r²SCAN predicts that tetragonal PbTeO3 has a maximum longitudinal piezoelectric stress coefficient of 0.16 C/m², a largest longitudinal piezoelectric charge coefficient of 6.8 pC/N, a maximum shear piezoelectric charge constant of 15.1 pC/N, a magnitude of the piezoelectric charge constant under hydrostatic pressure of 8.6 pC/N, a largest longitudinal open-circuit electric field per unit uniaxial stress of 26.6 mV m/N and a max. thickness-mode k² of 0.2 %.

r²SCAN+rVV10 and r²SCAN predicts that MgHg2Se2S (space group Cmc21) has a maximum longitudinal piezoelectric stress coefficient of 0.37 C/m², a largest longitudinal piezoelectric charge coefficient of 10.2 pC/N, a maximum shear piezoelectric charge constant of 24.6 pC/N, a magnitude of the piezoelectric charge constant under hydrostatic pressure of 0.7 pC/N, a largest longitudinal open-circuit electric field per unit uniaxial stress of 79.3 mV m/N and a max. thickness-mode k² of 1.1 %.

r²SCAN gives SmPO4 (space group P6422) a maximum longitudinal piezoelectric stress coefficient of 0.00 C/m², a largest longitudinal piezoelectric charge coefficient of 0.0 pC/N, a maximum shear piezoelectric charge constant of 0.9 pC/N, a magnitude of the piezoelectric charge constant under hydrostatic pressure of 0.0 pC/N, a largest longitudinal open-circuit electric field per unit uniaxial stress of 0.0 mV m/N and a max. thickness-mode k² of 0.0 %.

r²SCAN+U and HSE06 predicts that Mn5Mg7O12 (space group P3m1) has a maximum longitudinal piezoelectric stress coefficient of 0.00 C/m², a largest longitudinal piezoelectric charge coefficient of 0.0 pC/N, a maximum shear piezoelectric charge constant of 0.0 pC/N, a magnitude of the piezoelectric charge constant under hydrostatic pressure of 0.0 pC/N, a largest longitudinal open-circuit electric field per unit uniaxial stress of 0.0 mV m/N and a max. thickness-mode k² of 0.0 %.

r²SCAN gives RuSbAs (space group Pmn21) a maximum longitudinal piezoelectric stress coefficient of 0.14 C/m², a largest longitudinal piezoelectric charge coefficient of 0.8 pC/N, a maximum shear piezoelectric charge constant of 2.2 pC/N, a magnitude of the piezoelectric charge constant under hydrostatic pressure of 0.6 pC/N, a largest longitudinal open-circuit electric field per unit uniaxial stress of 2.6 mV m/N and a max. thickness-mode k² of 0.0 %.

r²SCAN gives BeZnSe2 (space group P-4m2) a maximum longitudinal piezoelectric stress coefficient of 0.12 C/m², a largest longitudinal piezoelectric charge coefficient of 1.1 pC/N, a maximum shear piezoelectric charge constant of 2.2 pC/N, a magnitude of the piezoelectric charge constant under hydrostatic pressure of 0.0 pC/N, a largest longitudinal open-circuit electric field per unit uniaxial stress of 15.0 mV m/N and a max. thickness-mode k² of 0.1 %.

r²SCAN gives KAg2PS4 (space group I-42m) a maximum longitudinal piezoelectric stress coefficient of 0.10 C/m², a largest longitudinal piezoelectric charge coefficient of 2.5 pC/N, a maximum shear piezoelectric charge constant of 4.8 pC/N, a magnitude of the piezoelectric charge constant under hydrostatic pressure of 0.0 pC/N, a largest longitudinal open-circuit electric field per unit uniaxial stress of 30.1 mV m/N and a max. thickness-mode k² of 0.2 %.

r²SCAN gives ZnNa2Ge2S6 (space group Cc) a maximum longitudinal piezoelectric stress coefficient of 0.46 C/m², a largest longitudinal open-circuit electric field per unit uniaxial stress of 256 mV m/N and a highest transverse thin-film piezoelectric coefficient e_31,f of 0.42 C/m².

r²SCAN predicts that Ba3CrO6 (space group Cmc21) has a maximum longitudinal piezoelectric stress coefficient of 0.14 C/m², a largest longitudinal piezoelectric charge coefficient of 0.7 pC/N, a magnitude of the piezoelectric charge constant under hydrostatic pressure of 4.0 pC/N, a largest longitudinal open-circuit electric field per unit uniaxial stress of 5.9 mV m/N, a max. thickness-mode k² of 0.2 % and a highest electromechanical coupling k² in the thickness-shear mode of 0.1 %.

r²SCAN+rVV10 and r²SCAN gives Ga4GeSb2Te (space group I-42m) a maximum longitudinal piezoelectric stress coefficient of 0.33 C/m², a largest longitudinal piezoelectric charge coefficient of 3.9 pC/N, a maximum shear piezoelectric charge constant of 7.0 pC/N, a magnitude of the piezoelectric charge constant under hydrostatic pressure of 0.0 pC/N, a largest longitudinal open-circuit electric field per unit uniaxial stress of 26.3 mV m/N and a max. thickness-mode k² of 0.7 %.

r²SCAN+U and HSE06 predicts that AlNiS2 (space group I212121) has a maximum longitudinal piezoelectric stress coefficient of 0.23 C/m², a largest longitudinal piezoelectric charge coefficient of 3.3 pC/N, a maximum shear piezoelectric charge constant of 4.8 pC/N, a magnitude of the piezoelectric charge constant under hydrostatic pressure of 1.0 pC/N, a largest longitudinal open-circuit electric field per unit uniaxial stress of 48.6 mV m/N and a max. thickness-mode k² of 0.5 %.

r²SCAN predicts that TaSrO2N (space group Cc) has a maximum longitudinal piezoelectric stress coefficient of 7.30 C/m², a largest longitudinal piezoelectric charge coefficient of 31.0 pC/N, a maximum shear piezoelectric charge constant of 48.2 pC/N, a magnitude of the piezoelectric charge constant under hydrostatic pressure of 32.3 pC/N, a largest longitudinal open-circuit electric field per unit uniaxial stress of 34.0 mV m/N and a max. thickness-mode k² of 24.7 %.

r²SCAN+rVV10 and PBEsol+U gives Al2MnTe4 (space group I-42m) a maximum longitudinal piezoelectric stress coefficient of 0.05 C/m², a largest longitudinal piezoelectric charge coefficient of 1.1 pC/N, a maximum shear piezoelectric charge constant of 2.6 pC/N, a magnitude of the piezoelectric charge constant under hydrostatic pressure of 0.0 pC/N, a largest longitudinal open-circuit electric field per unit uniaxial stress of 12.4 mV m/N and a max. thickness-mode k² of 0.0 %.

r²SCAN gives ZnAg2SiSe4 (space group I-4) a maximum longitudinal piezoelectric stress coefficient of 0.28 C/m², a magnitude of the piezoelectric charge constant under hydrostatic pressure of 0.0 pC/N, a largest longitudinal open-circuit electric field per unit uniaxial stress of 87.1 mV m/N, a max. thickness-mode k² of 1.0 %, a highest transverse thin-film piezoelectric coefficient e_31,f of 0.39 C/m² and a largest energy harvesting figure of merit e_31,f²/ε of 1.7 GPa.

r²SCAN predicts that Ag2ZnSiO4 (space group Pc) has a maximum longitudinal piezoelectric stress coefficient of 0.57 C/m², a largest longitudinal piezoelectric charge coefficient of 16.6 pC/N, a maximum shear piezoelectric charge constant of 26.7 pC/N, a magnitude of the piezoelectric charge constant under hydrostatic pressure of 1.5 pC/N, a largest longitudinal open-circuit electric field per unit uniaxial stress of 164 mV m/N and a max. thickness-mode k² of 2.5 %.

r²SCAN gives KHTeOF4 (space group P21) a maximum longitudinal piezoelectric stress coefficient of 0.15 C/m², a largest longitudinal piezoelectric charge coefficient of 8.3 pC/N, a magnitude of the piezoelectric charge constant under hydrostatic pressure of 0.5 pC/N, a largest longitudinal open-circuit electric field per unit uniaxial stress of 166 mV m/N, a max. thickness-mode k² of 1.1 % and a highest transverse thin-film piezoelectric coefficient e_31,f of 0.27 C/m².